Calculated properties

Calculations on Nb<sub>2</sub>PdSn (Immm) with r2SCAN+rVV10 yield a bulk modulus K of 179 GPa.
Calculations on Ge<sub>4</sub>Se<sub>9</sub> (Pca2<sub>1</sub>) with r2SCAN+rVV10, without spin-orbit coupling, at 300 K yield a DOS effective mass of electrons m<sub>de</sub> of 1.06 m_0 and a hole density-of-states effective mass of 2.48 m_0.